DFT results

RuNiPtTi intermetallic [F-43m] by r2SCAN meta-GGA (remark: doubtful) => volume 14.0 Å³/atom
Hf3S4Te2 [P3m1] by r2SCAN+D3(BJ) => density 6.827 g/cm³, mean distance to the nearest neighbour 2.610 Å, lattice constant a 3.720 Å, lattice constant c 18.65 Å, mean distance from the Hf site to its first shell of neighbours 2.539 Å
Ac2HfN2Te2 [I4/mmm] by DFT (PBEsol) (remark: doubtful) => electron effective mass 0.29 m_e
GdCoPb5 intermetallic [P4/mmm] by HSE06 hybrid DFT => density of states within about 0.2 eV of the Fermi level 0.480 states/eV per atom, spin polarisation near the Fermi level -11.73 %, largest spin moment on one atom 7.209 μB
ZrSi2 [P6422], on the lattice of TaSi2 by r2SCAN meta-GGA => elastic constant C33 581.3 GPa, elastic constant C44 95.69 GPa, Poisson's ratio (Hill average) 0.262, longitudinal speed of sound in a polycrystal 8.491 km/s, transverse speed of sound in a polycrystal 4.824 km/s, elastic Debye temperature 655.8 K [observed: unstrained ZrSi2 (Cmcm): Poisson's ratio = 0.22, Debye temperature = 678 K]
C10H18Br2N4S2Sn [P-1] by rVV10 (remark: doubtful) => hole mass (harmonic mean over directions) 4.400 m_e
Ti7Ni6 intermetallic [R-3m], under biaxial strain of +1.5% in the (0001) plane by PET-OMat-S (machine-learned potential) => energy relative to the unstrained cell 5.246 meV/atom, mean in-plane stress, positive in tension 3.876 GPa
sodium silver vanadium telluride NaAg3VTe4 [P-43m] by r2SCAN meta-GGA => magnetic moment 0.11 μB/atom
1T-MoS2 [P-3m1], under an applied pressure of 1 GPa by GFN1-xTB (tight binding) (remark: doubtful: it relaxed to a cell whose proportions differ from the given one's by over 8%) => density of states within about 0.2 eV of the Fermi level 0.573 states/eV per atom, mean Fermi velocity 2.978 10⁵ m/s
FePtAgCu intermetallic [I-4m2] by DFT (PBEsol) => density 12.77 g/cm³, mean distance to the nearest neighbour 2.652 Å, lattice constant a 3.920 Å, lattice constant c 7.147 Å, mean distance from the Ag site to its 12 nearest neighbours 2.692 Å
strontium gold oxide SrAuO2 [P4/mmm] by LDA+U => density of states within about 0.2 eV of the Fermi level 0.120 states/eV per atom
TiHfZrTaSe8 [Cm] by optB88-vdW => density of states within about 0.4 eV of the Fermi level 0.385 states/eV per atom
HMnOI [Pmc2_1], ε_biax = -3% in the (010) plane, all other strains zero by DFT (PBEsol) => electron effective mass 0.47 m_e
V6CO2 [P-31m] by r2SCAN meta-GGA => bulk modulus 251 GPa
HgSb2SeSCl2 [Cm], under biaxial strain of -1% in the (100) plane by DFT (PBEsol) => calculated smallest direct gap 0.705 eV
MgIn2GaSn2 [Ibam] by DFT (PBEsol) => bulk modulus 44 GPa